DD-PBE0 on HSE06 geometries run on wurtzite gallium nitride, As-for-N substitution paired with a Mn-for-Ga substitution, charge +2, spin 1, about C3v symmetry, nucleus: Ga with 3 N at 1.92 Å and 1 As at 2.32 Å, 3.8 Å from the atom with the most spin, mean of 3 alike (remark: the isotropic part lacks core polarization) finished: A_iso(⁶⁹Ga) = 9.70 MHz, ⁶⁹Ga anisotropic hyperfine parameter b (A∥ = a + 2b) = 1.08 MHz